Computed values

We ran PBEsol+DMFT on WVO₄ (I4₁md) ([100] axis strained uniaxially by +1.5%) and found that its highest long-lived on-site d-electron moment in the paramagnetic (PM) phase is 0.638 μ_B, its maximum instantaneous local moment of a d shell is 1.667 μ_B and its mass enhancement factor is 1.514.